First-principles data

With rev-vdW-DF2//r²SCAN+rVV10, we obtain for the reaction O-Si(SiCl3)Cl2* + H2O + H2O → O-Si(SiCl3)Cl(OH)* + HCl + H2O (co-reactant's ligand exchange; following O-H* + Si2Cl6 → O-Si(SiCl3)Cl2* + HCl; the grafted Si is bonded to one O of the surface; SiCl3 = trichlorosilyl) on α-cristobalite SiO2(101) surface with a single-silanol density of 4.9 nm⁻² (A = 1.63 nm² per surface cell) (remark: not checked against measurements) a co-adsorption energy of the two molecules in the initial state, with negative values meaning binding of -1.12 eV, a reaction energy ΔE, separated reactants → separated products of 0.07 eV, a reaction energy ΔE, separated reactants → separated products, at the most favorable site found of -0.26 eV, a product-complex energy relative to the separated reactants (products adsorbed, not yet desorbed) of -0.68 eV and a total desorption energy of the two gaseous products of 0.74 eV.